diamond-cubic Ge in Fd-3m, #227, Bi(Ge), charge state +1, free-carrier scattering neglected, defect concentration 1 × 10²⁰ cm⁻³; HSE06 (partly with r²SCAN force constants) + T-matrix and Boltzmann transport (remark: the same calculation in r2SCAN missed its lab check on dopants that give free carriers); mean defect scattering rate of 0.5 THz phonons 0.046 ns⁻¹; mean defect scattering rate of 1 THz phonons 1.3 ns⁻¹; mean defect scattering rate of 1.5 THz phonons 49 ns⁻¹; mean defect scattering rate of 2 THz phonons 64 ns⁻¹; mean defect scattering rate of 3 THz phonons 36 ns⁻¹; mean defect scattering rate of 4 THz phonons 14 ns⁻¹
3C-SiC in F-43m, La on C's site, charge +3, La relaxed off the site, no free-carrier scattering, 1e20 defects/cm³; HSE06 (partly with r²SCAN force constants) + T-matrix and Boltzmann transport (remark: the same calculation in r2SCAN missed its lab check on dopants that give free carriers; the defect's scattering is probably a little low; from a small supercell, whose images affect the defect strongly); mean defect scattering rate of 2 THz phonons 5.1 ns⁻¹; mean defect scattering rate of 3 THz phonons 680 ns⁻¹; mean defect scattering rate of 4 THz phonons 320 ns⁻¹; mean defect scattering rate of 6 THz phonons 120 ns⁻¹; mean defect scattering rate of 8 THz phonons 220 ns⁻¹; mean defect scattering rate of 12 THz phonons 210 ns⁻¹
wurtzite GaN, Sr(Ga), charge state -1, free-carrier scattering neglected, defect concentration 1 × 10²⁰ cm⁻³; r²SCAN + T-matrix and Boltzmann transport (remark: this method missed its lab check on dopants that give free carriers; the defect's scattering is probably a little low); mean defect scattering rate of 1 THz phonons 0.32 ns⁻¹; mean defect scattering rate of 1.5 THz phonons 2.1 ns⁻¹; mean defect scattering rate of 2 THz phonons 13 ns⁻¹; mean defect scattering rate of 3 THz phonons 240 ns⁻¹; mean defect scattering rate of 4 THz phonons 68 ns⁻¹; mean defect scattering rate of 6 THz phonons 43 ns⁻¹
zinc-blende InP in F-43m, interstitial Li, charge +1, no free-carrier scattering, 1e20 defects/cm³; r²SCAN + T-matrix and Boltzmann transport (remark: this method missed its lab check on dopants that give free carriers; the defect's scattering is probably a little low); mean defect scattering rate of 0.5 THz phonons 0.011 ns⁻¹; mean defect scattering rate of 1 THz phonons 0.32 ns⁻¹; mean defect scattering rate of 1.5 THz phonons 4.2 ns⁻¹; mean defect scattering rate of 2 THz phonons 31 ns⁻¹; mean defect scattering rate of 3 THz phonons 42 ns⁻¹
B4 OZn, Ta(Zn), charge state +3, free-carrier scattering neglected, defect concentration 1 × 10²⁰ cm⁻³; HSE06 (partly with r²SCAN force constants) + T-matrix and Boltzmann transport (remark: the same calculation in r2SCAN missed its lab check on dopants that give free carriers; the defect's scattering is probably a little low; the longest shear waves are probably too slow); mean defect scattering rate of 0.5 THz phonons 0.50 ns⁻¹; mean defect scattering rate of 1 THz phonons 8.1 ns⁻¹
monoclinic Ga2O3, Li(i), charge state +1, free-carrier scattering neglected, defect concentration 1 × 10²⁰ cm⁻³; HSE06 (partly with r²SCAN force constants) + T-matrix and Boltzmann transport (remark: the same calculation in r2SCAN missed its lab check on dopants that give free carriers; the defect's scattering is probably a little low); mean defect scattering rate of 1.5 THz phonons 1.3 ns⁻¹; mean defect scattering rate of 2 THz phonons 8.6 ns⁻¹; mean defect scattering rate of 3 THz phonons 58 ns⁻¹; mean defect scattering rate of 4 THz phonons 61 ns⁻¹; mean defect scattering rate of 6 THz phonons 68 ns⁻¹
zinc-blende AsGa in F-43m, #216, Au(Ga), charge state -2, free-carrier scattering neglected, defect concentration 1 × 10²⁰ cm⁻³; PBEsol (partly with r²SCAN force constants) + T-matrix and Boltzmann transport (remark: the same calculation in r2SCAN missed its lab check on dopants that give free carriers; the defect's scattering is probably a little low; from a small supercell, whose images affect the defect strongly); mean defect scattering rate of 0.5 THz phonons 0.11 ns⁻¹; mean defect scattering rate of 1 THz phonons 36 ns⁻¹; mean defect scattering rate of 1.5 THz phonons 27 ns⁻¹; mean defect scattering rate of 2 THz phonons 42 ns⁻¹; mean defect scattering rate of 3 THz phonons 57 ns⁻¹; mean defect scattering rate of 4 THz phonons 26 ns⁻¹
AlSb in F-43m, P on Al's site, neutral, 1e20 defects/cm³; HSE06 (partly with r²SCAN force constants) + T-matrix and Boltzmann transport (remark: the same calculation in r2SCAN missed its lab check; from a small supercell, whose images affect the defect strongly); mean defect scattering rate of 0.5 THz phonons 0.77 ns⁻¹; mean defect scattering rate of 1 THz phonons 30 ns⁻¹; mean defect scattering rate of 1.5 THz phonons 230 ns⁻¹; mean defect scattering rate of 2 THz phonons 81 ns⁻¹; mean defect scattering rate of 3 THz phonons 52 ns⁻¹
sapphire (Al2O3), H(O), 1×10²⁰ cm⁻³ defects in the -1 charge state, H displaced on relaxation into an interstitial–vacancy-like pair, without phonon–carrier scattering; PBEsol (partly with r²SCAN force constants) + T-matrix and Boltzmann transport (remark: the same calculation in r2SCAN missed its lab check on dopants that give free carriers; the defect's scattering is probably a little low); mean defect scattering rate of 2 THz phonons 1.6 ns⁻¹; mean defect scattering rate of 3 THz phonons 14 ns⁻¹; mean defect scattering rate of 4 THz phonons 130 ns⁻¹; mean defect scattering rate of 6 THz phonons 150 ns⁻¹; mean defect scattering rate of 8 THz phonons 150 ns⁻¹; mean defect scattering rate of 12 THz phonons 160 ns⁻¹
m-HfO2, P(Hf), q = +1, P relaxed off-site, no electron–phonon scattering, defect density 1e20 cm⁻³; HSE06 (partly with r²SCAN force constants) + T-matrix and Boltzmann transport (remark: the same calculation in r2SCAN missed its lab check on dopants that give free carriers; the defect's scattering is probably a little low; the host's anharmonic force constants fit less well than usual); mean defect scattering rate of 1.5 THz phonons 24 ns⁻¹; mean defect scattering rate of 2 THz phonons 100 ns⁻¹; mean defect scattering rate of 3 THz phonons 120 ns⁻¹; mean defect scattering rate of 4 THz phonons 120 ns⁻¹; mean defect scattering rate of 6 THz phonons 140 ns⁻¹; mean defect scattering rate of 8 THz phonons 180 ns⁻¹
cubic AlAs, C(As), charge state -1, free-carrier scattering neglected, defect concentration 1 × 10²⁰ cm⁻³; r²SCAN + T-matrix and Boltzmann transport (remark: this method missed its lab check on dopants that give free carriers; the defect's scattering is probably a little low); mean defect scattering rate of 0.5 THz phonons 0.014 ns⁻¹; mean defect scattering rate of 1 THz phonons 0.27 ns⁻¹; mean defect scattering rate of 1.5 THz phonons 1.7 ns⁻¹; mean defect scattering rate of 2 THz phonons 6.7 ns⁻¹; mean defect scattering rate of 3 THz phonons 51 ns⁻¹; mean defect scattering rate of 4 THz phonons 110 ns⁻¹
zinc-blende GeSi in F-43m, #216, Y(Si), ordered model, q = +1, Y relaxed off-site, without phonon–carrier scattering, n_def = 1×10²⁰ cm⁻³; HSE06 (partly with r²SCAN force constants) + T-matrix and Boltzmann transport (remark: the same calculation in r2SCAN missed its lab check on dopants that give free carriers; rough, as its electronic state depends on the k-points; the real, disordered material conducts heat much less well); mean defect scattering rate of 0.5 THz phonons 0.084 ns⁻¹; mean defect scattering rate of 1 THz phonons 2.1 ns⁻¹; mean defect scattering rate of 1.5 THz phonons 70 ns⁻¹; mean defect scattering rate of 2 THz phonons 91 ns⁻¹; mean defect scattering rate of 3 THz phonons 140 ns⁻¹; mean defect scattering rate of 4 THz phonons 120 ns⁻¹
GaInO4Zn in R3m, #160, Er(Zn), ordered host, 1×10²⁰ defects per cm³ in charge state +1, excluding free-carrier scattering; PBEsol (partly with r²SCAN force constants) + T-matrix and Boltzmann transport (remark: the same calculation in r2SCAN missed its lab check on dopants that give free carriers; the defect's scattering is probably a little low; the real, disordered material conducts heat much less well); mean defect scattering rate of 0.5 THz phonons 0.045 ns⁻¹; mean defect scattering rate of 1 THz phonons 0.95 ns⁻¹; mean defect scattering rate of 1.5 THz phonons 12 ns⁻¹; mean defect scattering rate of 2 THz phonons 99 ns⁻¹; mean defect scattering rate of 3 THz phonons 69 ns⁻¹; mean defect scattering rate of 4 THz phonons 43 ns⁻¹
wurtzite AlN in P6_3mc, #186, Zn(Al), charge state -1, free-carrier scattering neglected, defect concentration 1 × 10²⁰ cm⁻³; r²SCAN + T-matrix and Boltzmann transport (remark: this method missed its lab check on dopants that give free carriers; the defect's scattering is probably a little low); mean defect scattering rate of 2 THz phonons 0.44 ns⁻¹; mean defect scattering rate of 3 THz phonons 4.2 ns⁻¹; mean defect scattering rate of 4 THz phonons 50 ns⁻¹; mean defect scattering rate of 6 THz phonons 120 ns⁻¹; mean defect scattering rate of 8 THz phonons 74 ns⁻¹; mean defect scattering rate of 12 THz phonons 95 ns⁻¹
zinc-blende GaSb in F-43m, #216, Sn(Ga), charge state +1, free-carrier scattering neglected, defect concentration 1 × 10²⁰ cm⁻³; PBEsol (partly with r²SCAN force constants) + T-matrix and Boltzmann transport (remark: the same calculation in r2SCAN missed its lab check on dopants that give free carriers; the defect's scattering is probably a little low; the host's gap nearly or wholly closes in this functional); mean defect scattering rate of 0.5 THz phonons 0.019 ns⁻¹; mean defect scattering rate of 1 THz phonons 0.74 ns⁻¹; mean defect scattering rate of 1.5 THz phonons 22 ns⁻¹; mean defect scattering rate of 2 THz phonons 11 ns⁻¹; mean defect scattering rate of 3 THz phonons 2.1 ns⁻¹
diamond cubic Si, H(i), charge state +1, free-carrier scattering neglected, defect concentration 1 × 10²⁰ cm⁻³; PBEsol (partly with r²SCAN force constants) + T-matrix and Boltzmann transport (remark: the same calculation in r2SCAN missed its lab check on dopants that give free carriers; rough, as an atom is too loosely held to be harmonic; rough, as it relaxed to another structure than r2SCAN's; that move may be an artifact of one k-point; rough, as its distortion may be an artifact of one k-point); mean defect scattering rate of 1 THz phonons 0.040 ns⁻¹; mean defect scattering rate of 1.5 THz phonons 0.24 ns⁻¹; mean defect scattering rate of 2 THz phonons 1.1 ns⁻¹; mean defect scattering rate of 3 THz phonons 78 ns⁻¹; mean defect scattering rate of 4 THz phonons 52 ns⁻¹; mean defect scattering rate of 6 THz phonons 45 ns⁻¹
β-Si3N4 in P63/m, B on Si's site, charge -1, no free-carrier scattering, 1e20 defects/cm³; HSE06 (partly with r²SCAN force constants) + T-matrix and Boltzmann transport (remark: the same calculation in r2SCAN missed its lab check on dopants that give free carriers; the defect's scattering is probably a little low; this method makes the pure crystal's conductivity far too high); mean defect scattering rate of 2 THz phonons 0.092 ns⁻¹; mean defect scattering rate of 3 THz phonons 0.76 ns⁻¹; mean defect scattering rate of 4 THz phonons 1.6 ns⁻¹; mean defect scattering rate of 6 THz phonons 6.9 ns⁻¹; mean defect scattering rate of 8 THz phonons 25 ns⁻¹; mean defect scattering rate of 12 THz phonons 51 ns⁻¹
c-boron nitride, copper substituting for boron, charge -2, no free-carrier scattering, 1e20 defects/cm³; r²SCAN + T-matrix and Boltzmann transport (remark: this method missed its lab check on dopants that give free carriers; the defect's scattering is probably a little low); mean defect scattering rate of 3 THz phonons 0.74 ns⁻¹; mean defect scattering rate of 4 THz phonons 3.8 ns⁻¹; mean defect scattering rate of 6 THz phonons 350 ns⁻¹; mean defect scattering rate of 8 THz phonons 120 ns⁻¹; mean defect scattering rate of 12 THz phonons 63 ns⁻¹; mean defect scattering rate of 16 THz phonons 130 ns⁻¹
zinc-blende GaP in F-43m, H on P's site, neutral, H relaxed off the site, like an interstitial beside a vacancy, 1e20 defects/cm³; HSE06 (partly with r²SCAN force constants) + T-matrix and Boltzmann transport (remark: the same calculation in r2SCAN missed its lab check); mean defect scattering rate of 0.5 THz phonons 0.041 ns⁻¹; mean defect scattering rate of 1 THz phonons 0.80 ns⁻¹; mean defect scattering rate of 1.5 THz phonons 6.7 ns⁻¹; mean defect scattering rate of 2 THz phonons 75 ns⁻¹; mean defect scattering rate of 3 THz phonons 75 ns⁻¹
rutile O2Sn, N(O), charge state -1, free-carrier scattering neglected, defect concentration 1 × 10²⁰ cm⁻³; PBEsol (partly with r²SCAN force constants) + T-matrix and Boltzmann transport (remark: the same calculation in r2SCAN missed its lab check on dopants that give free carriers; the defect's scattering is probably a little low); mean defect scattering rate of 1.5 THz phonons 0.084 ns⁻¹; mean defect scattering rate of 2 THz phonons 0.35 ns⁻¹; mean defect scattering rate of 3 THz phonons 21 ns⁻¹; mean defect scattering rate of 4 THz phonons 23 ns⁻¹; mean defect scattering rate of 6 THz phonons 34 ns⁻¹; mean defect scattering rate of 8 THz phonons 16 ns⁻¹
wurtzite BeO in P6_3mc, #186, beryllium vacancies, charge state -2, free-carrier scattering neglected, defect concentration 1 × 10²⁰ cm⁻³; HSE06 (partly with r²SCAN force constants) + T-matrix and Boltzmann transport (remark: the same calculation in r2SCAN missed its lab check on dopants that give free carriers; the defect's scattering is probably a little low; a lower structure may have been missed; this charge state may not be the stable one); mean defect scattering rate of 3 THz phonons 0.89 ns⁻¹; mean defect scattering rate of 4 THz phonons 3.0 ns⁻¹; mean defect scattering rate of 6 THz phonons 18 ns⁻¹; mean defect scattering rate of 8 THz phonons 83 ns⁻¹; mean defect scattering rate of 12 THz phonons 120 ns⁻¹; mean defect scattering rate of 16 THz phonons 110 ns⁻¹
zinc-blende AsIn, N(As), uncharged defects, concentration 1×10^20 cm^-3; PBEsol (partly with r²SCAN force constants) + T-matrix and Boltzmann transport (remark: the same calculation in r2SCAN missed its lab check; the host's gap nearly or wholly closes in this functional); mean defect scattering rate of 0.5 THz phonons 0.037 ns⁻¹; mean defect scattering rate of 1 THz phonons 1.9 ns⁻¹; mean defect scattering rate of 1.5 THz phonons 45 ns⁻¹; mean defect scattering rate of 2 THz phonons 67 ns⁻¹
C in Fd-3m, Ni on C's site, charge +1, 1 unpaired electron, no free-carrier scattering, 1e20 defects/cm³; HSE06 (partly with r²SCAN force constants) + T-matrix and Boltzmann transport (remark: the same calculation in r2SCAN missed its lab check on dopants that give free carriers; leaves out scattering by the defect's spin or reorientation; rough, as its spin state depends on the k-points; rough, as a distortion around the defect is nearly unstable); mean defect scattering rate of 4 THz phonons 35 ns⁻¹; mean defect scattering rate of 6 THz phonons 29 ns⁻¹; mean defect scattering rate of 8 THz phonons 280 ns⁻¹; mean defect scattering rate of 12 THz phonons 190 ns⁻¹; mean defect scattering rate of 16 THz phonons 170 ns⁻¹; mean defect scattering rate of 24 THz phonons 120 ns⁻¹
MgO in Fm-3m, #225, B(Mg), charge state 0, 1 unpaired spin, B displaced from the lattice site, defect density 1e20 cm⁻³; PBEsol (partly with r²SCAN force constants) + T-matrix and Boltzmann transport (remark: the same calculation in r2SCAN missed its lab check; leaves out scattering by the defect's spin or reorientation); mean defect scattering rate of 2 THz phonons 0.72 ns⁻¹; mean defect scattering rate of 3 THz phonons 3.7 ns⁻¹; mean defect scattering rate of 4 THz phonons 13 ns⁻¹; mean defect scattering rate of 6 THz phonons 140 ns⁻¹; mean defect scattering rate of 8 THz phonons 140 ns⁻¹; mean defect scattering rate of 12 THz phonons 200 ns⁻¹